First-principles data

[HISS] AuNi4Sc (F-43m, cubic), neutral vacant scandium site (Va_Sc), cell size N_atoms = 24: electronic density of states near the Fermi level (within about 0.4 eV) = 0.559 states/eV per atom
[optB88-vdW] Zn2Cu2Au2Pd (001) surface (C2/m, monoclinic), thickness t = 18.8 Å: work function = 4.6 eV
[PBEsol+DMFT] NiCo (Pmmn, orthorhombic): largest screened d-shell local moment in the paramagnetic phase = 1.119 μ_B, max. d-shell μ_inst = 1.700 μ_B
[DFT (PBEsol)] DyCd (Pm-3m), (110) surface, 7.9 Å film: mean nearest-neighbor separation = 3.191 Å, slab thickness d between the centres of the outermost atoms = 5.279 Å, shortest nearest-neighbor distance = 3.160 Å
[HISS+SOC] NaSrAs (F-43m), (110) surface, 12.6 Å film: calculated electronic band gap = 1.5 eV
[HSE06 hybrid DFT] VTiTa3C5 (R3m, rhombohedral): electronic density of states near the Fermi level (within about 0.4 eV) = 0.278 states/eV per atom
[vdW-DF] IrCr (101) surface (P4/mmm, tetragonal), thickness t = 6.4 Å (remark: doubtful): magnetic moment per atom = 0.3 μB/atom
[r2SCAN meta-GGA] InIr2Ti2 (P4/mbm, tetragonal), neutral titanium antisite on the indium site (Ti_In), 30-atom cell, chemical potentials of the pure elements: energy of formation = -0.1 eV
[r2SCAN-L] RuB2 (ruthenium diboride) (Pmmn, orthorhombic), zinc on the ruthenium site (Zn_Ru), substituted fraction x = 1/8: electronic density of states near the Fermi level (within about 0.4 eV) = 0.272 states/eV per atom
[r2SCAN meta-GGA] SnAgLu (P-62m, hexagonal), gold on the silver site (Au_Ag), 11.1% Au doping: length of lattice vector a = 7.281 Å, lattice constant c = 4.405 Å, mean dopant-site bond length (CN = 12) = 3.165 Å, ΔV_atom/V_atom = -0.126 %
[HSE06 hybrid DFT] L12 Pt3Mn (Pm-3m, cubic): calculated electronic band gap = 0.0 eV
[DFT (PBEsol)] FeSi2 (iron disilicide) (P4/mmm, tetragonal), (101) surface plane, thickness t = 9.5 Å: electronic density of states near the Fermi level (within about 0.2 eV) = 0.374 states/eV per atom
[DFT (PBEsol)] Al3In2P4Sb (010) surface (Cm, monoclinic), thickness t = 8.2 Å: conduction band minimum below the vacuum level = 4.2 eV
[r2SCAN+SOC] ScY2LaP4 (P2/m, monoclinic), neutral scandium self-interstitial (Sc_i), cell size N_atoms = 32: electronic density of states near the Fermi level (within about 0.4 eV) = 0.246 states/eV per atom
[r2SCAN+D3(BJ)] AlZnCu4 (010) surface (C2/m, monoclinic), thickness t = 7.0 Å (remark: doubtful): electronic density of states near the Fermi level (within about 0.2 eV) = 0.364 states/eV per atom
[MACE-MPA-0 (machine-learned potential)] RuSrP2O8 (C2/m, monoclinic): K_0 = 66 GPa
[HSE06 hybrid DFT] Hg3CdSTe3 (R3m, rhombohedral), copper on the cadmium site (Cu_Cd), substituted fraction x = 1/4 (remark: doubtful: it includes the strain energy of another functional's geometry): substitution energy E_sub = 1.3 eV
[r2SCAN+D3(BJ)] SnCdSeTe (R3m, rhombohedral), sheet, 3-layer slab: electronic density of states near the Fermi level (within about 0.2 eV) = 0.124 states/eV per atom
[HSE06 hybrid DFT] Y3MgC (Pm-3m, cubic): electronic density of states near the Fermi level (within about 0.4 eV) = 0.743 states/eV per atom
[r2SCAN meta-GGA] GaPtV (100) surface (I4mm, tetragonal), thickness t = 9.7 Å: specific surface energy = 2.1 J/m²
[HSE06 hybrid DFT] Zr3C (11-20) surface (R-3m, rhombohedral), thickness t = 4.9 Å: calculated electronic band gap = 0.0 eV
[DFT (PBEsol)] Sc10SbAs7Se2 (Pm): formation energy from the elements = -1.5 eV/atom
[DFT-LDA] Cd6S4SeTe (P3m1, trigonal), neutral vacant cadmium site (Va_Cd) (site 4 of 6), cell size N_atoms = 36 (remark: doubtful): total spin moment m_s of the cell = 0.231 μ_B, largest atomic spin magnetic moment = 0.130 μ_B
[r2SCAN meta-GGA] AuPd3Ca2As4 (P-4m2, tetragonal), neutral vacant arsenic site (Va_As) (site 3 of 3), cell size N_atoms = 40: average outward displacement of the defect's nearest neighbors = -0.444 Å, max. displacement of host atoms = 1.038 Å
[optB88-vdW] W2Nb2Se7Te (P1, triclinic): electronic density of states near the Fermi level (within about 0.4 eV) = 0.509 states/eV per atom
[vdW-DF-C09] Al2AuAgO4 (P-6m2, hexagonal): orientationally averaged effective hole mass (harmonic average) = 0.497 m_0
[DFT (PBEsol)] Ti3Te (111) surface (Pm-3m, cubic), thickness t = 9.4 Å: calculated electronic band gap = 0.0 eV
[rVV10] AsSeCl (P6_3mc, hexagonal), sheet, 2-layer slab (remark: doubtful): conduction band minimum below the vacuum level = 6.7 eV
[HSE06 hybrid DFT] InTlNi6Y4Ge8 (I-42m, tetragonal): formation energy from the elements = -0.6 eV/atom
[r2SCAN meta-GGA] Rb4SSe (P4/mmm), Cl substituting for S, 25% Cl: calculated maximum gap around the Fermi energy = 2.008 eV, calculated gap between the highest occupied and lowest unoccupied levels = 0.000 eV
[DFT (PBEsol)] L12 trinickel aluminide (remark: doubtful: the average over energy may be far from the value at the Fermi level itself, and can even change the other way): spin polarisation of the electronic states near the Fermi level = -24.41 %
[DFT (PBEsol)] Ru3NbTaTi (P4mm, tetragonal), neutral niobium antisite on the tantalum site (Nb_Ta), 24-atom cell, chemical potentials of the pure elements: energy of formation = 0.3 eV